Simulation summary

PBEsol run on SiAs2 [Pa-3, cubic], at the lattice parameters of SiP2 finished: bulk modulus K = 191 GPa
r²SCAN run on CrZrN2 [P4/mmm, tetragonal] finished: bulk modulus K = 236 GPa
PET-MAD-S 1.6 (machine-learned potential) run on Ga6PAs2Sb3 [Pm, monoclinic] finished: bulk modulus K = 57 GPa
MACE-MPA-0 (machine-learned potential) run on In2Al4N3As3 [Cm] finished: bulk modulus K = 94 GPa
PET-OMat-S (machine-learned potential) run on CaPt2 [Fd-3m], on the lattice of CaAl2 finished: bulk modulus K = 73 GPa
PET-OMat-S (machine-learned potential) run on Ni4ZnPb [P-6m2] finished: bulk modulus K = 137 GPa
GFN1-xTB (tight binding) run on zinc blende AlP [F-43m, cubic] finished: bulk modulus K = 69 GPa; vs observed: bulk modulus 95 GPa
optB88-vdW run on ZrTiS4 [P-3m1, trigonal] finished: bulk modulus K = 42 GPa
PET-OMAD-S (machine-learned potential) run on LaSc2N3 [P-3m1, trigonal] finished: bulk modulus K = 158 GPa
SevenNet-l3i5 (machine-learned potential) run on CrMoC2 [Pmm2, orthorhombic] finished: bulk modulus K = 401 GPa
LDA run on SiH [P-3m1, trigonal] finished: bulk modulus K = 29 GPa
MACE-MPA-0 (machine-learned potential) run on B3P2Sb [Imm2, orthorhombic] finished: bulk modulus K = 140 GPa
PET-OMat-S (machine-learned potential) run on HfCr2N3 [I4/mmm, tetragonal] finished: bulk modulus K = 200 GPa
PET-MAD-S 1.6 (machine-learned potential) run on TiGe [Fm-3m, cubic] finished: bulk modulus K = 109 GPa
PET-MAD-S 1.6 (machine-learned potential) run on Mg5Zn3S4Se4 [Cm, monoclinic] finished: bulk modulus K = 56 GPa
MACE-MPA-0 (machine-learned potential) run on FeCoP [Amm2] finished: bulk modulus K = 198 GPa
PET-OMAD-S (machine-learned potential) run on BaSrPI [R3m, rhombohedral] finished: bulk modulus K = 27 GPa
MACE-MPA-0 (machine-learned potential) run on Al4HfZrC5 [R3m, rhombohedral] finished: bulk modulus K = 194 GPa
SevenNet-l3i5 (machine-learned potential) run on MnPt2Co9 [P-3m1, trigonal] finished: bulk modulus K = 184 GPa
CHGNet 0.3.0 (machine-learned potential) run on antifluorite Mg2Si finished: bulk modulus K = 57 GPa; vs observed: bulk modulus 55 GPa
PBEsol run on Sc2InBN4 [P2/m, monoclinic] finished: bulk modulus K = 110 GPa
PBE run on B2 CoAl [Pm-3m] finished: bulk modulus K = 180 GPa; vs observed: bulk modulus 162 GPa (CsCl type)
r²SCAN run on cubic perovskite SrNbO3, at the lattice parameters of BaNbO3 finished: bulk modulus K = 155 GPa
PET-OMat-S (machine-learned potential) run on IrNiSi4 [P4/mmm] finished: bulk modulus K = 161 GPa